First-principles data

formula  symmetry  case  functional  remark  result
h-boron nitride  -  defect pair of a silicon-for-boron substitution and an aluminum-for-boron substitution, at the measured lattice, charge 0, spin 1/2, about C1 symmetry, nucleus: N with 1 B at 1.41 Å, 1 Si at 1.68 Å and 1 Al at 1.75 Å, 1.68 Å from the atom with the most spin  DD-PBE0 on HSE06 geometries  -  ¹⁴N Fermi contact hyperfine constant 14.2 MHz; nitrogen-14 anisotropic hyperfine parameter (A∥ − a)/2 5.14 MHz; ¹⁴N nuclear quadrupole coupling constant -2.07 MHz; net spin within the atom's Voronoi cell 0.092 electrons
wurtzite AlN  P63mc  C on N's site next to Zr on Al's site, charge -1, spin 1/2, about Cs symmetry, nucleus: N with 3 Al at 1.84 to 1.88 Å and 1 Zr at 2.09 Å, 2.09 Å from the atom with the most spin, mean of 2 alike  PBEsol on HSE06 geometries  rough, as it's sensitive to the k-mesh  ¹⁴N Fermi contact hyperfine constant 4.65 MHz; nitrogen-14 anisotropic hyperfine parameter (A∥ − a)/2 1.06 MHz
wurtzite gallium mononitride  P6_3mc, #186  nitrogen on the gallium site, charge -2, spin 1, about C1 symmetry, nucleus: N with 1 N at 1.27 Å and 2 Ga at 1.91 to 1.92 Å, 1.27 Å from the atom with the most spin  DD-PBE0 on HSE06 geometries  the state is in doubt; the ground state is unsure  ¹⁴N Fermi contact hyperfine constant 7.81 MHz; nitrogen-14 anisotropic hyperfine parameter (A∥ − a)/2 8.87 MHz; ¹⁴N nuclear quadrupole coupling constant -1.56 MHz; net spin within the atom's Voronoi cell 0.561 electrons